Formula  Space group  System  Functional  Result
Ni2AuSn4  R-3m  -  hybrid DFT (HSE06)  computed band gap E_g 0.00 eV
tetragonal Ti2Ir2CoCuAl2  P-4m2, No. 115  V_Cu^{0} defect, 32-atom cell  PBEsol+DMFT  largest local d moment surviving at long times in the paramagnet 0.747 μB; max. d-shell μ_inst 1.559 μB